Computed values

Formula & Case & Method & Remark & Ge···Se separation of the attacked centre and the leaving atom [Å] & Distance between the attacked Ge and the N of the molecule [Å] & Distance d(N–H) between the molecule's N and the H being transferred [Å] & Distance of the transferred hydrogen atom from the leaving selenium atom [Å] \\
\hline
a-GeSe$_2$ & reaction Ge-Se + NH3 → Ge-NH2 + H-Se of one molecule with one Ge-Se bond, one 2.35 Å bond taken as typical, in a 107° Ge–Se–Ge linkage with 4 Se on the attacked Ge and 2 Ge on the leaving-group Se, once the product has formed & r2SCAN+rVV10 & a learned potential made the glass & 3.56 & 1.86 & 3.69 & 1.55 \\